With HSE06 + transition-state theory with r²SCAN prefactors, we obtain for hydrogen interstitial (H_i) in a-In-Ga-Zn-O with In:Ga:Zn = 2:1:3 (162-atom model no. 1) (remark: a learned potential made the glass; the activation energy is too high, to judge by measurements) a lg(D0 / cm² s⁻¹), charge state +1, Arrhenius fit over 100–400 °C of -1.4.
With DD-PBE0 + transition-state theory with r²SCAN prefactors, we obtain for interstitial hydrogen in amorphous indium gallium oxide (In:Ga = 1:2) (180-atom model no. 4) (remark: a learned potential made the glass; the activation energy is too high, to judge by measurements) a lg(D0 / cm² s⁻¹), charge state +1, Arrhenius fit over 100–400 °C of -1.4.
With HSE06 + transition-state theory with r²SCAN prefactors, we obtain for interstitial H in amorphous In-Ga-Zn oxide (In:Ga:Zn = 3:2:1) (174-atom sample no. 4) (remark: a learned potential made the glass; the activation energy is too high, to judge by measurements) a lg(D0 / cm² s⁻¹), charge state +1, Arrhenius fit over 100–400 °C of -1.7.
Calculations on O-vacancy defect in an a-In-Zn-O film composition of In:Zn = 1:2 (atomic) (156-atom model no. 1) with HSE06 + transition-state theory with r²SCAN prefactors (remark: a learned potential made the glass; not checked against measurements) yield a lg(D0 / cm² s⁻¹), charge state +2, Arrhenius fit over 100–400 °C of -1.5.
With r²SCAN + transition-state theory, we obtain for an O vacancy in amorphous InGaZnO4 of low density (5.53 g/cm³) (168-atom sample no. 3) (remark: a learned potential made the glass; not checked against measurements; corrected for the glass's own relaxation) a lg(D0 / cm² s⁻¹), charge state +2, Arrhenius fit over 100–400 °C of -1.7.